Simulation summary

According to r2SCAN and r2SCAN+rVV10, zinc phosphorus trisulfide (C2/m, No. 12) has a largest ω$_{LO}$ among the polar modes of 600 cm^-1.

According to r2SCAN and r2SCAN+rVV10, InGeAsS (P3m1, No. 156) has a largest ω$_{LO}$ among the polar modes of 301 cm^-1.

At the r2SCAN and r2SCAN+rVV10 level, potassium tin arsenide (KSnAs) (P6$_{3}$mc, No. 186) shows a largest ω$_{LO}$ among the polar modes of 219 cm^-1.

At the r2SCAN and HSE06 level, Ag$_{2}$MnSiS$_{4}$ (I$\bar{4}$2m, No. 121) shows a largest ω$_{LO}$ among the polar modes of 527 cm^-1.

According to r²SCAN, bismuth indium sulfide (Bi$_{2}$In$_{4}$S$_{9}$) (P$\bar{3}$c1, No. 165) has a largest ω$_{LO}$ among the polar modes of 313 cm^-1.

According to r²SCAN, rubidium hexafluoroantimonate (R$\bar{3}$, No. 148) has a largest ω$_{LO}$ among the polar modes of 680 cm^-1.

At the r²SCAN level, Al$_{4}$As$_{2}$O$_{9}$ (Pbam, No. 55) shows a largest ω$_{LO}$ among the polar modes of 1028 cm^-1.

According to r²SCAN, scandium indium sulfide (ScInS$_{2}$) (R3m, No. 160) has a largest ω$_{LO}$ among the polar modes of 369 cm^-1.

At the r2SCAN and r2SCAN+rVV10 level, LaYS3 (Pnma) shows a largest ω$_{LO}$ among the polar modes of 367 cm^-1.

According to r²SCAN, LaYCu$_{2}$O$_{2}$Se$_{2}$ (P4mm, No. 99) has a largest ω$_{LO}$ among the polar modes of 559 cm^-1.

At the r2SCAN+U and HSE06 level, magnesium iron niobium oxide (Mg$_{2}$FeNbO$_{6}$) (R3, No. 146) shows a largest ω$_{LO}$ among the polar modes of 801 cm^-1.

According to r2SCAN and r2SCAN+rVV10, barium erbium copper selenide (BaErCuSe$_{3}$) (Cmcm, No. 63) has a largest ω$_{LO}$ among the polar modes of 215 cm^-1.

At the r2SCAN and HSE06 level, Tm$_{2}$Cu(SO$_{4}$)$_{2}$(TeO$_{3}$)$_{2}$ (P$\bar{1}$, No. 2) shows a largest ω$_{LO}$ among the polar modes of 1252 cm^-1.

According to r²SCAN, benitoite-type barium zirconium silicate has a largest ω$_{LO}$ among the polar modes of 1100 cm^-1.

According to r2SCAN+U and HSE06, CrSnAsO$_{6}$ (P4$_{2}$nm, No. 102) has a largest ω$_{LO}$ among the polar modes of 800 cm^-1.

According to r2SCAN and HSE06, strontium copper uranium sulfide (Sr₂Cu₂US₅) (C2/m) has a largest ω$_{LO}$ among the polar modes of 346 cm^-1.

According to r²SCAN, ordered AgTe$_{0.5}$S$_{1.5}$ (Cc, No. 9) has a largest ω$_{LO}$ among the polar modes of 367 cm^-1.

At the r2SCAN and PBEsol+U level, manganese scandium aluminum sulfide (MnScAlS$_{4}$) (Imma, No. 74) shows a largest ω$_{LO}$ among the polar modes of 460 cm^-1.

According to r2SCAN+U and HSE06, Mn2(PO4)F (C2/c) has a largest ω$_{LO}$ among the polar modes of 1133 cm^-1.

According to r2SCAN+U and HSE06, MnInO3 (P63cm) has a largest ω$_{LO}$ among the polar modes of 738 cm^-1.

According to r2SCAN and r2SCAN+rVV10, barium gallium selenide (Ba$_{5}$Ga$_{4}$Se$_{10}$) (Fmm2, No. 42) has a largest ω$_{LO}$ among the polar modes of 317 cm^-1.

At the r2SCAN+U and HSE06 level, magnesium manganese oxide (Mg$_{4}$MnO$_{5}$) (C2/m, No. 12) shows a largest ω$_{LO}$ among the polar modes of 691 cm^-1.

At the r²SCAN level, CsMnO4 (Pnma) shows a largest ω$_{LO}$ among the polar modes of 1021 cm^-1.

According to r2SCAN+U and PBEsol+U, cobalt manganese selenide (Co$_{3}$MnSe$_{4}$) (P$\bar{4}$3m, No. 215) has a largest ω$_{LO}$ among the polar modes of 270 cm^-1.